Computed values

orthorhombic O2S (Aea2), -2% uniaxial strain parallel to [010] by r2SCAN+D3(BJ) -> electron effective mass m* 2.34 m_e
tetragonal Bi2OSr5Te (P4/mmm) by GGA-PBEsol -> hole conductivity effective mass (directional harmonic mean) 0.157 m_e, modulus of rigidity (Hill average) 24.46 GPa, aggregate Young's modulus Y (VRH) 60.77 GPa, elastic stiffness constant C11 80.57 GPa, elastic stiffness constant C12 21.04 GPa